DFT results

According to MACE-MPA-0 (machine-learned potential), a CrN2W(11-20) slab in R3m, No. 160 (7.1 Å film) (remark: not the ground state) has a surface energy of 1.66 J/m2. At the LDA level, a neutral Te interstitial (Te(i)) in Mo3S3Se2Te in P3m1, No. 156 (36-atom cell) shows a calculated HOMO-LUMO gap of 0.000 eV.